DFT (PBEsol) predicts that Cd4TeSSe2 (P3m1) (2 + 2 superlattice) has a density of 5.535 g/cm³, a mean distance to the nearest neighbour of 2.618 Å, a lattice constant a of 4.331 Å, a lattice constant c of 28.34 Å, a mean distance from S to its 4 nearest neighbours of 2.576 Å and a mean distance from Te to its 4 nearest neighbours of 2.768 Å. DFT-LDA predicts that a 2D sheet of titanium diselenide (remark: doubtful: it includes the strain energy of another functional's geometry) has an energy of formation of -1.08 eV/atom. DFT (PBEsol) predicts that monoclinic ordered In0.5Al0.25Ga0.25N (Cm) (superlattice with a 1 + 1 repeat) has a mean distance from Al to its 4 nearest neighbours of 1.936 Å and a mean distance from Ga to its 4 nearest neighbours of 1.979 Å. HSE03 predicts that a sheet of CdCl2 has a calculated band gap of 5.14 eV. HSE06 hybrid DFT gives a sheet of BiSbSTe2 (two layers, parallel, Te over Te) a calculated smallest direct gap of 0.921 eV. PET-OMat-S (machine-learned potential) gives tetragonal SnSi2 (I41/amd) a bulk modulus of 63 GPa. PET-MAD-S 1.6 (machine-learned potential) gives monoclinic ordered Cd0.5Zn0.25Hg0.25Se0.5Te0.5 (Pm) (superlattice with a 1 + 1 repeat) a volume of 30.4 Å³/atom. AM05 gives orthorhombic ordered LaPtSi0.5Ge0.5 (Imm2) (superlattice with a 1 + 1 repeat) a density of states within about 0.4 eV of the Fermi level of 0.658 states/eV per atom.